First-principles data

amorphous In-Ga-Zn oxide (In:Ga:Zn = 1:1:4), O atom (bonded to 2 In and 1 Zn; 3.64 Å from the defect) at an O vacancy (charge +2; the missing O was bonded to 1 In, 1 Ga and 1 Zn; nearest metals In at 2.2 Å, Zn at 2.3 Å, Ga at 2.8 Å, Zn at 3.1 Å and Zn at 3.4 Å)
functional: LAK on r2SCAN geometries
remark: such values missed their lab check; a learned potential made the glass
oxygen-17 quadrupolar coupling C_Q: 4.53 MHz

amorphous InGaO_x (In/Ga = 1/5), O atom (bonded to 1 In and 2 Ga; 3.27 Å from the defect) at an O vacancy holding one H (charge -1; as H on metal; the missing O was bonded to 3 Ga; nearest metals Ga at 1.6 Å, In at 1.8 Å, Ga at 2.1 Å, Ga at 3.1 Å and Ga at 3.4 Å)
functional: LAK on r2SCAN geometries
remark: such values missed their lab check; a learned potential made the glass; metals trap two of the electrons, and in HSE06 such forms are almost never as stable as charge +1
oxygen-17 quadrupolar coupling C_Q: 4.49 MHz

amorphous form of InGaZnO4, O atom (bonded to 3 In and 1 Zn at 1.91 to 2.29 Å), defect-free, quenched sample 6
functional: HSE06 on r2SCAN geometries
remark: such values missed their lab check; a learned potential made the glass
oxygen-17 quadrupolar coupling C_Q: -2.00 MHz

amorphous indium gallium zinc oxide with an atomic ratio of In:Ga:Zn = 2:1:2, O atom (bonded to 2 In and 1 Ga; 2.89 Å from the defect) at interstitial H (charge +1; as a hydroxyl; nearest metals Zn at 2.4 Å, Zn at 2.5 Å, In at 2.8 Å, Ga at 3.0 Å and In at 3.1 Å)
functional: LAK on r2SCAN geometries
remark: such values missed their lab check; a learned potential made the glass
oxygen-17 quadrupolar coupling C_Q: 4.90 MHz

amorphous form of Ga2O3, O atom (bonded to 3 Ga at 1.86 to 1.91 Å) (the lower in coupling of 2 such), defect-free, quenched sample 2
functional: LAK on r2SCAN geometries
remark: such values missed their lab check; a learned potential made the glass
oxygen-17 quadrupolar coupling C_Q: 3.67 MHz

amorphous In-Ga-Zn oxide (In:Ga:Zn = 3:1:1), O atom (bonded to 4 In; 3.08 Å from the defect) at an O vacancy holding one H (charge -1; as H on metal; the missing O was bonded to 3 In; nearest metals In at 1.8 Å, In at 2.0 Å, In at 2.5 Å, Zn at 2.6 Å and In at 3.6 Å)
functional: r2SCAN
remark: such values missed their lab check; a learned potential made the glass; metals trap two of the electrons, and in HSE06 such forms are almost never as stable as charge +1
oxygen-17 quadrupolar coupling C_Q: 3.89 MHz
electric field gradient asymmetry parameter: 0.61

amorphous indium gallium zinc oxide with an atomic ratio of In:Ga:Zn = 2:2:1, O atom (bonded to 2 In, 1 Ga and 1 Zn at 1.91 to 2.39 Å), defect-free, quenched sample 1
functional: LAK on r2SCAN geometries
remark: such values missed their lab check; a learned potential made the glass
oxygen-17 quadrupolar coupling C_Q: -1.72 MHz

amorphous GaZnO_x (Ga/Zn = 1/1), O atom (bonded to 1 Ga and 3 Zn at 1.83 to 2.20 Å), defect-free, quenched sample 2
functional: r2SCAN
remark: such values missed their lab check; a learned potential made the glass
oxygen-17 quadrupolar coupling C_Q: -1.40 MHz
electric field gradient asymmetry parameter: 0.79